Formula & Space group & Functional & Remark & Mean Fe–neighbor distance (8 nearest neighbors) [Å] \\
\hline
Nb3W3Mo3MnFe2 & Imm2 & r2SCAN & doubtful & 2.707 \\